First-principles data

Q: What does PET-OMat-S+D3(BJ) (machine-learned potential) give for LuAl2N3 (Imm2, no. 44)?
A: The heat of formation is -1.52 eV per atom.